Compound, Space group, Case, Method, Remark, Vacuum work function [eV]
Ti2PBi, P6_3/mmc, "(11-20) surface, 5.4 Å thick film", DFT (PBEsol), -, 4.3
HoAu2Si2, I4/mmm, "(1 0 0) surface, 4.2 Å thick film", DFT (PBEsol), -, 4.4
TaMo3, P4/nmm, "(0 0 1) surface, 12.7 Å thick film", hybrid DFT (HSE06), -, 3.9
Fe3Pt2Ni5, P4/mmm, "(110) surface, 3.7 Å film", hybrid DFT (HSE06), "doubtful: the run may have ended in a false, metastable or unconverged electronic or spin state", 4.7
Li2UN2, P-3m1, "(11-20) surface, 5.2 Å film", DFT (r2SCAN), -, 3.0
BaLa2Co, R-3m, "(11-20) surface, 6.0 Å thick film", DFT (r2SCAN), -, 2.4
nickel monoselenide, P-3m1, "isolated sheet, 2-layer stack", DFT (r2SCAN), -, 4.8
Ti3Ga, -, "(111) surface slab, approximately 9 Å thick, with Zn on the outermost Ga sites", DFT (PBEsol), -, 4.4